{"compound": "orthorhombic SnSO5", "space_group": "Pnma", "system": "in the TiSO5 lattice", "method": "DFT-PBE", "remark": "doubtful", "directionally averaged hole effective mass (harmonic mean) [m_0]": 1.522}